| Compound | Symmetry | Functional | Result |
|---|---|---|---|
| InZn<sub>2</sub>AuSr | Imm2, #44 | DFT-r2SCAN | V<sub>zz</sub> at the Au nucleus -10.3 ×10²¹ V/m²; EFG asymmetry parameter η at the Au site 0.99 |
| AuLu<sub>2</sub> | Pnma, #62 | DFT-r2SCAN | V<sub>zz</sub> at the Au nucleus 20.8 ×10²¹ V/m²; EFG asymmetry parameter η at the Au site 0.88; size of the Au NMR quadrupolar coupling C<sub>Q</sub> 275 MHz; highest-frequency Au NQR line 154 MHz |
| AuPd<sub>8</sub>P<sub>2</sub> | C2/m, #12 | DFT-r2SCAN | V<sub>zz</sub> at the Au nucleus -2.06 ×10²¹ V/m²; EFG asymmetry parameter η at the Au site 0.34; size of the Au NMR quadrupolar coupling C<sub>Q</sub> 27.3 MHz; highest-frequency Au NQR line 13.9 MHz |
| In<sub>5</sub>IrY<sub>3</sub> | P-62m, #189 | DFT-r2SCAN | V<sub>zz</sub> at the Ir nucleus -0.50 ×10²¹ V/m²; EFG asymmetry parameter η at the Ir site 0.00; size of the Ir NMR quadrupolar coupling C<sub>Q</sub> 9.87 MHz; highest-frequency Ir NQR line 4.93 MHz |
| GaZnSr<sub>4</sub> | P4/mmm, #123 | r2SCAN+rVV10 | V<sub>zz</sub> at the Zn nucleus -0.02 ×10²¹ V/m²; V<sub>zz</sub> at the Ga nucleus -3.74 ×10²¹ V/m²; EFG asymmetry parameter η at the Ga site 0.00; size of the Ga NMR quadrupolar coupling C<sub>Q</sub> 15.4 MHz; highest-frequency Ga NQR line 7.72 MHz |
| PtPd<sub>5</sub>Hf<sub>2</sub> | Pbam, #55 | DFT-r2SCAN | V<sub>zz</sub> at the Hf nucleus 2.03 ×10²¹ V/m²; EFG asymmetry parameter η at the Hf site 0.19; size of the Hf NMR quadrupolar coupling C<sub>Q</sub> 165 MHz; highest-frequency Hf NQR line 35.2 MHz; V<sub>zz</sub> at the Pt nucleus -16.5 ×10²¹ V/m²; EFG asymmetry parameter η at the Pt site 0.13 |
| RhBa<sub>4</sub>Se | C2/m, #12 | r2SCAN+rVV10 | V<sub>zz</sub> at the Rh nucleus 5.70 ×10²¹ V/m²; EFG asymmetry parameter η at the Rh site 0.34; V<sub>zz</sub> at the Se nucleus -2.58 ×10²¹ V/m²; EFG asymmetry parameter η at the Se site 0.85 |
| IrRh<sub>2</sub>Mo | Ama2, #40 | DFT-r2SCAN | V<sub>zz</sub> at the Ir nucleus -5.49 ×10²¹ V/m²; EFG asymmetry parameter η at the Ir site 0.31 |
| IrHf<sub>3</sub>C | Cmcm, #63 | DFT-r2SCAN | V<sub>zz</sub> at the Ir nucleus 32.5 ×10²¹ V/m²; EFG asymmetry parameter η at the Ir site 0.66; size of the Ir NMR quadrupolar coupling C<sub>Q</sub> 641 MHz; highest-frequency Ir NQR line 343 MHz; V<sub>zz</sub> at the C nucleus -0.26 ×10²¹ V/m² |
| AuMnLaGe<sub>2</sub> | I-4m2, #119 | DFT-r2SCAN | V<sub>zz</sub> at the Au nucleus 0.23 ×10²¹ V/m²; EFG asymmetry parameter η at the Au site 0.00; size of the Au NMR quadrupolar coupling C<sub>Q</sub> 3.10 MHz; highest-frequency Au NQR line 1.55 MHz |
| AlAuEu | Pnma, #62 | DFT-r2SCAN | V<sub>zz</sub> at the Au nucleus 23.0 ×10²¹ V/m²; EFG asymmetry parameter η at the Au site 0.25 |
| In<sub>2</sub>AuNi | Imm2, #44 | DFT-r2SCAN | V<sub>zz</sub> at the Au nucleus 12.7 ×10²¹ V/m²; EFG asymmetry parameter η at the Au site 0.92 |
| In<sub>6</sub>Ir<sub>4</sub>Ba | I-42m, #121 | DFT-r2SCAN | V<sub>zz</sub> at the Ir nucleus 19.4 ×10²¹ V/m²; EFG asymmetry parameter η at the Ir site 0.38 |
| HgCu<sub>2</sub>GeTe<sub>2</sub>Se<sub>2</sub> | Fmm2, #42 | r2SCAN+rVV10 | V<sub>zz</sub> at the Hg nucleus -10.3 ×10²¹ V/m²; EFG asymmetry parameter η at the Hg site 0.49 |
| Au<sub>2</sub>K<sub>2</sub>Rb<sub>2</sub>O | Immm, #71 | DFT-r2SCAN | V<sub>zz</sub> at the Au nucleus -2.40 ×10²¹ V/m²; EFG asymmetry parameter η at the Au site 0.60; size of the Au NMR quadrupolar coupling C<sub>Q</sub> 31.8 MHz; highest-frequency Au NQR line 16.8 MHz |
| AuCu | Pmma, #51 | DFT-r2SCAN | V<sub>zz</sub> at the Au nucleus -6.79 ×10²¹ V/m²; EFG asymmetry parameter η at the Au site 0.09 |